With r2SCAN+rVV10, we obtain for Sn<sub>2</sub>AgTe<sub>3</sub> (space group P-3m1) a volume of 28.6 Å³/atom.
With r2SCAN, we obtain for AlTi<sub>2</sub>Zr (space group Amm2) a net magnetic moment of 0.00 μB/atom.